{"formula": "the reaction SiF2* → SiF* + F* on Mo(110) precovered with 10.7 O per nm²", "case": "1.12 nm² cell", "xc": "rev-vdW-DF2", "remark": "not checked against measurements; the layer rearranges into a higher form than its reference, and a lower one may exist; the layer has a lower arrangement that the search missed", "reaction energy with each species adsorbed separately [eV]": -0.33}
{"formula": "interstitial H near the interface of SiO2 on Si(001) under 1.5% biaxial tension", "case": "interface 1, 8.2 Å deep in Si, 2 bonded Si neighbours when charged +1, 1 when charged -1", "xc": "r²SCAN", "remark": "one site in one model; one charge is only metastable; the same calculation in HSE06 missed its lab check", "E_t − E_v (0/-1), Si [eV]": 0.52}
{"formula": "one Na atom on free-standing pristine monolayer h-BN, at 2% biaxial tension", "xc": "RPBE on r²SCAN+rVV10 geometries", "remark": "not checked against measurements", "through-plane migration barrier across the sheet from the landing site [eV]": 9.08}
{"formula": "gaseous PH2(NCO)", "case": "name: (isocyanato)phosphine", "xc": "binary-encounter-Bethe (BEB) theory on Hartree-Fock orbitals with an ωB97M-V threshold", "remark": "not checked against measurements", "electron collisional ionisation rate coefficient in a Maxwellian plasma with kT_e = 2 eV [m³/s]": 1.7e-16, "electron collisional ionisation rate coefficient in a Maxwellian plasma with kT_e = 3 eV [m³/s]": 1.4e-15, "electron collisional ionisation rate coefficient in a Maxwellian plasma with kT_e = 5 eV [m³/s]": 9.3e-15, "electron collisional ionisation rate coefficient in a Maxwellian plasma with kT_e = 10 eV [m³/s]": 5e-14}
{"formula": "bare W(110) surface", "case": "reaction Ru(tmm)(CO)3 → Ru(tmm)(CO)2* + CO* (Ru(tmm)(CO)3 = tricarbonyl(trimethylenemethane)ruthenium) at a full inhibitor layer of acetic acid (bound by AcOH → C2H3O2* + ½ H2; 7.4 per nm²), less one molecule per cell,, cell footprint 1.48 nm²", "xc": "r²SCAN+rVV10", "remark": "an unconfirmed saddle; the inhibitors move aside, over an unknown barrier", "partial charge of the reacting W atom at the transition state from Bader analysis [e]": 0.10, "partial charge of the reacting Ru atom at the transition state from Bader analysis [e]": 0.75, "partial charge of the reacting C atom at the transition state from Bader analysis [e]": 1.10}
{"formula": "Ga2O3 in the amorphous state", "case": "O atom (of a hydroxyl; neighbours Ga at 1.83 Å (which has 4 O), Ga at 1.93 Å (5 O); H at 1.019 Å; 1.02 Å from the defect) at interstitial H (charge -1; as a hydroxyl; nearest metals Ga at 2.2 Å, Ga at 2.7 Å, Ga at 3.0 Å, Ga at 3.2 Å and Ga at 3.3 Å)", "xc": "LAK ΔSCF on r²SCAN geometries", "remark": "a learned potential made the glass; metals trap two of the electrons, and in HSE06 such forms are almost never as stable as charge +1; includes a lasting rearrangement of the glass; without the cell's charged background, about 0.2 eV higher per unit of positive charge", "O 1s BE shift vs. mean O BE of the defect-free film [eV]": 0.86}
{"formula": "(0001) surface of α-quartz (SiO2) with 9.7 geminal silanol groups per nm²", "case": "intact adsorbed AlEt3, 0.70 nm⁻² coverage", "xc": "r²SCAN on r²SCAN+rVV10 geometries", "adsorption-induced vacuum level shift ΔE_vac (relative to the surface without adsorbate) [eV]": 0.21}
{"formula": "H interstitial in 3:1:2 (In:Ga:Zn) amorphous In-Ga-Zn oxide", "case": "independent structural model 7 with 168 atoms", "xc": "HISS + transition-state theory with r²SCAN prefactors", "remark": "a learned potential made the glass; the activation energy is too high, to judge by measurements", "log₁₀(D / cm² s⁻¹) in charge state +1 at 100 °C": -20.2, "log₁₀(D / cm² s⁻¹) in charge state +1 at 200 °C": -16.1, "log₁₀(D / cm² s⁻¹) in charge state +1 at 300 °C": -13.4, "log₁₀(D / cm² s⁻¹) in charge state +1 at 400 °C": -11.5}